Simulation summary

Cl-covered Ge(110), neutral Se atom on Ge's site, 1.36 nm² cell
functional: RPBE//r²SCAN+rVV10
remark: r2SCAN+rVV10 missed its lab check; includes the strain of a crowded layer; the dopant has lost some of that site's bonds
total-energy difference E_2nd layer − E_6th layer: -1.28 eV

clean InAs(111)B-2×2, neutral Al atom on In's site, 1.92 nm² cell
functional: RPBE//r²SCAN+rVV10
remark: r2SCAN+rVV10 missed its lab check
total-energy difference E_2nd layer − E_6th layer: -0.09 eV
segregation energy from layer 6 to layer 4, negative if favorable: 0.06 eV

AlN (0001) surface, H-covered, neutral P atom on N's site, one top atom in four left bare, the rest capped with H, 1.00 nm² cell
functional: RPBE//r²SCAN+rVV10
remark: r2SCAN+rVV10 missed its lab check; includes a rearrangement of the surface
segregation energy from the sixth atomic layer to the second atomic layer (negative if favourable): -1.95 eV